C24H14N2O2Se2 in P21/c, monoclinic by HSEsol → theoretical band gap E_g 1.60 eV
Ga7P2As3Sb2 in Cm, monoclinic by HSE06 → theoretical band gap E_g 0.93 eV